DFT results

r2SCAN+rVV10 run on lone copper adatom on a pseudomorphic Ag monolayer film on Ru(0001) (remark: the added element's arrangement is assumed) finished: shortest adatom–Ag bond length at the global-minimum site = 2.53 Å, had at the global-minimum site (zero at the clean surface's outermost atom) = 1.96 Å, Bader charge at the preferred adsorption site = 0.09 e, adatom local spin magnetic moment, magnitude, by Hirshfeld analysis at the energetically most favourable site = 0.00 μB, hcp-hollow energy minus fcc-hollow energy = 0.023 eV
r2SCAN+rVV10 run on F monomer on Ag(111) finished: adatom–Ag bond length (shortest) at the lowest-barrier diffusion transition state = 2.22 Å, adatom z coordinate at the saddle point of the easiest hop, with the clean surface's topmost atom at z = 0 = 1.60 Å, q_Bader at the saddle point of the easiest hop = -0.72 e, abs(ms) of the adatom from Hirshfeld partitioning, saddle point of the lowest-barrier hop = 0.00 μB
r2SCAN+rVV10 run on lone ruthenium adatom on a pseudomorphic Ag monolayer film on Mo(110) (remark: the clean slab's structure differs between functionals; the added element's arrangement is assumed) finished: shortest adatom–Ag bond length at the global-minimum site = 2.65 Å, had at the global-minimum site (zero at the clean surface's outermost atom) = 1.92 Å, Bader charge at the preferred adsorption site = 0.12 e, adatom local spin magnetic moment, magnitude, by Hirshfeld analysis at the energetically most favourable site = 2.70 μB
DFT (PBEsol) run on lone ruthenium adatom on a pseudomorphic Ag monolayer film on Pt(111) (remark: the added element's arrangement is assumed) finished: adatom–Ag bond length (shortest) at the lowest-barrier diffusion transition state = 2.57 Å, adatom z coordinate at the saddle point of the easiest hop, with the clean surface's topmost atom at z = 0 = 1.98 Å, q_Bader at the saddle point of the easiest hop = 0.18 e, abs(ms) of the adatom from Hirshfeld partitioning, saddle point of the lowest-barrier hop = 2.62 μB